At the GGA-PBE level, Pt$_3$Cd$_3$Ga$_2$ (Pmm2) shows a density of states within about 0.2 eV of the Fermi level of 0.332 states/eV per atom.